Calculated properties

Formula & Symmetry & Case & Functional & Result & observed \\
\hline
beta-NaFeO2-type zinc germanium nitride & - & - & DD-RSH-CAM with spin-orbit coupling & computed E_g 3.71 eV & band gap = 3.4 eV (direct) \\
magnesium indium telluride (MgIn2Te4) & I-4 & (101)-oriented surface & r2SCAN+rVV10 & E_surf 0.48 J/m² & - \\
calcite-type vanadium borate & - & temperature: 300 & Boltzmann equation in the hybrid HSE06 & mode-averaged relative phonon linewidth ⟨Γ/ω⟩ (HSE06 + BTE, 300 K) 0.57 %; HSE06 BTE fraction of phonon thermal conductivity arising from intermode tunneling at room temperature 0.83 % & - \\
MgHfO3 & R-3 & temperature: 300 & Boltzmann equation in r2SCAN & Tr(κ_L)/3 at room temperature from DFT (r2SCAN) and the Boltzmann transport equation 9.39 W/(m·K); minimum principal component of κ_ph(300 K) from the BTE at the r²SCAN level 9.33 W/(m·K); lattice thermal conductivity anisotropy ratio κ_max/κ_min at room temperature (BTE, r2SCAN) 1.02; mean phonon Γ/ω (r2SCAN, 300 K) 1.7 %; r2SCAN BTE coherent share of κ_lat at room temperature 3.33 % & - \\
ordered Mg0.2Zn0.8Te (100) & I-4 & - & r2SCAN+rVV10 & E_surf 0.52 J/m² & - \\
NiMgTe2 (10-10) & P-3m1 & - & r2SCAN meta-GGA & E_surf 0.47 J/m² & - \\
HoFe2Si2 & I4/mmm & - & r2SCAN meta-GGA & ρλ product 20.9 10⁻¹⁶ Ω m²; (ρλ)_min (best transport axis) 15.5 10⁻¹⁶ Ω m²; ρλ along the worst axis 25.4 10⁻¹⁶ Ω m²; signed spin polarisation of the current (majority +, minority −) 85 % & - \\
NbSeSCl2 & C2/m & - & HSE06 hybrid DFT & computed E_g 2.00 eV & - \\
Zr4Cu3 & I4/mmm & - & r2SCAN meta-GGA & total magnetic moment per atom 0.00 μ_B/atom & - \\
samarium pyrogermanate (Sm2Ge2O7) & C2/m & - & HSE06 hybrid DFT & E_f -2.66 eV/atom & - \\
ReBa3N4 & Pmn2_1 & - & r2SCAN meta-GGA & signed spin polarisation of the current (majority +, minority −) 100 %; lowest intraband plasma frequency over all polarization directions 0.39 eV; highest Drude plasma frequency along any direction 0.51 eV; ρλ product 372.0 10⁻¹⁶ Ω m²; (ρλ)_min (best transport axis) 301.0 10⁻¹⁶ Ω m²; ρλ along the worst axis 461.2 10⁻¹⁶ Ω m² & - \\
In2Ag2Te3S & C2 & temperature: 300 & DFT (PBEsol) & lattice thermal conductivity along the most conductive direction at room temperature from the Boltzmann transport equation with PBEsol 1.61 W/(m·K); average lattice thermal conductivity of the isotopically pure crystal at room temperature (BTE, PBEsol) 1.50 W/(m·K); τ_4ph⁻¹/τ_tot⁻¹ of heat-carrying modes (300 K, BTE, PBEsol) 25.1 %; phonon mean free path at 50% cumulative lattice thermal conductivity at room temperature (BTE, PBEsol) 80.2 nm; a-axis lattice thermal conductivity at room temperature (BTE, PBEsol) 1.60 W/(m·K); lattice thermal conductivity along the b axis at room temperature from the Boltzmann transport equation with PBEsol 1.57 W/(m·K) & - \\